Calculated properties

According to PBEsol, KVBrCl5 in Imm2 has a highest zone-centre vibration of the computed cell of 361.6 cm⁻¹.
According to PBEsol, Rh2In2Sn in P-3m1 has an energy of formation of -0.43 eV/atom.
At the MACE-MPA-0 (machine-learned potential) level, Rb₂MgSiS₄ in I4̄2m (remark: without LO-TO splitting) shows a top optical phonon of 477 cm-1.
At the PET-OMAD-S (machine-learned potential) level, RbKCd₂Sb₂ in P3̄m1 shows a shear modulus (Hill average) of 15.35 GPa, a Young's modulus (Hill average) of 37.62 GPa, an elastic constant C11 of 73.75 GPa, an elastic constant C12 of 27.17 GPa, an elastic constant C13 of 6.79 GPa and an elastic constant C33 of 21.69 GPa.